{"formula": "CaGaAl2", "case": "(001) film, about 11 Å thick (on the ordered crystal's own axes), with Mg for the outermost Al", "xc": "PBEsol", "computed bandgap energy [eV]": 0.0}
{"formula": "GaCo6MgC2", "sg": "Fm-3m", "case": "neutral v_Ga, 40 atoms/cell", "xc": "PBEsol", "density of electronic states g(E) within roughly 0.4 eV on either side of the Fermi level [states/eV per atom]": 0.920, "spin polarisation of the electronic states near the Fermi level [%]": -23.16, "total spin moment per cell [μ_B]": 7.081, "largest on-site spin moment [μ_B]": 0.357}